We ran ωB97M-V//ωB97X-D3(BJ) on the gas-phase dissociative ionization e⁻ + Al(CF3) → Al⁺ + CF3 + 2 e⁻ (remark: not checked against measurements) and found that its E_th (thermochemical, 0 K) is 8.87 eV. When the gas-phase ion-pair dissociation e⁻ + CHClI → CHCl⁺ + I⁻ + e⁻ is calculated with CCSD(T)//ωB97X-D3(BJ) (remark: not checked against measurements), the E_th (thermochemical, 0 K) is 8.50 eV. When the process H2S2(g) + e⁻ → HSS(g) + H⁺(g) + 2e⁻ (parent molecule: disulfane) is calculated with B2GP-PLYP-D3(BJ)//ωB97X-D3(BJ) (remark: not checked against measurements), the E_th (thermochemical, 0 K) is 16.56 eV. We ran r2SCAN-D4//ωB97X-D3(BJ) on the process TaCl3(NH2)(g) + e⁻ → TaCl2(NH2)(g) + Cl⁺(g) + 2e⁻ (remark: not checked against measurements; a ground state's spin is unsure) and found that its E_th (thermochemical, 0 K) is 17.53 eV. When the gas-phase dissociative ionization e⁻ + SiMe3(NMe2) → SiMe2(NMe2)⁺ + CH3 + 2 e⁻ is calculated with PBE0-D3(BJ)//ωB97X-D3(BJ) (remark: not checked against measurements), the E_th (thermochemical, 0 K) is 9.18 eV. When the process C2HF3(g) + e⁻ → C2F3(g) + H⁺(g) + 2e⁻ (parent molecule: trifluoroethylene) is calculated with ωB97M-V//ωB97X-D3(BJ), the E_th (thermochemical, 0 K) is 18.50 eV. We ran CCSD(T)//ωB97X-D3(BJ) on the gas-phase dissociative ionization e⁻ + AlMe(OAc) → AlMe + OAc⁺ (rearranged) + 2 e⁻ (remark: not checked against measurements) and found that its E_th (thermochemical, 0 K) is 11.88 eV. When the process SnCl2Br2(g) + e⁻ → SnCl2Br(g) + Br⁺(g) + 2e⁻ is calculated with ωB97M-V//ωB97X-D3(BJ) (remark: not checked against measurements), the E_th (thermochemical, 0 K) is 14.64 eV. We ran PBE0-D3(BJ)//ωB97X-D3(BJ) on the gas-phase dipolar dissociation e⁻ + Ga(OH) → Ga⁺ + OH⁻ + e⁻ (remark: not checked against measurements) and found that its E_th (thermochemical, 0 K) is 9.00 eV. We ran B2GP-PLYP-D3(BJ)//ωB97X-D3(BJ) on the gas-phase dissociative electron attachment e⁻ + Rh(C5Me5)(CO)2 → Rh(CO)2 + C5Me5⁻ (remark: not checked against measurements) and found that its E_th (thermochemical, 0 K) is 2.87 eV. When the gas-phase ion-pair dissociation e⁻ + CHClI2 → CHClI⁺ + I⁻ + e⁻ is calculated with CCSD(T)//ωB97X-D3(BJ) (remark: not checked against measurements), the E_th (thermochemical, 0 K) is 6.90 eV. When the gas-phase dissociative electron attachment e⁻ + RhCp(CNMe) → Rh(CNMe)⁻ + Cp (CNMe: methyl isocyanide) is calculated with ωB97M-V//ωB97X-D3(BJ) (remark: not checked against measurements; a ground state's spin is unsure), the E_th (thermochemical, 0 K) is 2.47 eV. When the gas-phase dissociative ionization e⁻ + SiH2(OiPr) → SiH2 + OiPr⁺ (rearranged) + 2 e⁻ is calculated with r2SCAN-D4//ωB97X-D3(BJ) (remark: not checked against measurements), the E_th (thermochemical, 0 K) is 9.61 eV. When the gas-phase dissociative electron attachment e⁻ + AlMe2(OMe) → AlMe2⁻ + OCH3 is calculated with PBE0-D3(BJ)//ωB97X-D3(BJ) (remark: not checked against measurements), the E_th (thermochemical, 0 K) is 3.93 eV. We ran PBE0-D3(BJ)//ωB97X-D3(BJ) on the gas-phase ion-pair formation e⁻ + GaMe2(OtBu) → GaMe(OtBu)⁺ + CH3⁻ + e⁻ (remark: not checked against measurements) and found that its E_th (thermochemical, 0 K) is 9.38 eV. When the gas-phase dissociative electron attachment e⁻ + n-C3F7 → C3F6 + F⁻ (parent molecule: heptafluoropropyl radical) is calculated with B2GP-PLYP-D3(BJ)//ωB97X-D3(BJ) (remark: not checked against measurements), the E_th (thermochemical, 0 K) is -0.87 eV.